First-principles data

Compound & System & Method & Remark & Result \\
\hline
α-cristobalite SiO$_{2}$(101) with 4.9 Q³ silanols/nm² & C atom (in C6H16HfN2; bonded to 2 H, N and C; one of 2 alike) of the adsorbed product of the step O-Hf(NEtMe)3* + H → O-Hf(NEtMe)2* + HNEtMe (earlier: Hf(NEtMe)4 binds at O-H and loses NEtMe as HNEtMe), coverage 0.61 per nm² & r2SCAN on r2SCAN+rVV10 geometries & the product may have lower forms & C Bader charge (ground state) 0.42 e; atoms-in-molecules (AIM) charge on C with the core vacancy present and its charge counted -0.74 e; Bader electrons gained by the adsorbate upon core-hole creation (overestimates the charge transfer) 0.10 \\
pristine ruthenium (0001) substrate & C atom (bonded to 3 C and Ru; one of 2 alike) of intact adsorbed tricarbonyl(2,3-dimethylbutadiene)ruthenium, coverage 0.99 per nm² & r2SCAN on r2SCAN+rVV10 geometries & at best metastable, as a reacted form is lower & C Bader charge (ground state) -0.11 e \\
hydroxylated anatase TiO2(001), with 4.7 terminal OH per nm² & C atom (in C2H5S; bonded to 2 H, C and S) of the adsorbed product of the step OH* + EtSH → SEt* + H2O, coverage 0.78 per nm² & r2SCAN on r2SCAN+rVV10 geometries & the real surface's full reconstruction is left out; the product may have lower forms & C Bader charge (ground state) -0.03 e; atoms-in-molecules (AIM) charge on C with the core vacancy present and its charge counted -1.05 e; Bader electrons gained by the adsorbate upon core-hole creation (overestimates the charge transfer) 0.24 \\
clean (110) surface of RuAl & C atom (in C5MoO5; bonded to O and Mo, and to 2 Ru and Al of the surface) of reacted Mo(CO)6 (split into C5MoO5 (on Al and Ru) and CO (on Al and Ru)), coverage 1.00 per nm² & r2SCAN on r2SCAN+rVV10 geometries & other products may be lower & C Bader charge (ground state) 0.17 e; atoms-in-molecules (AIM) charge on C with the core vacancy present and its charge counted -0.46 e; Bader electrons gained by the adsorbate upon core-hole creation (overestimates the charge transfer) 1.04 \\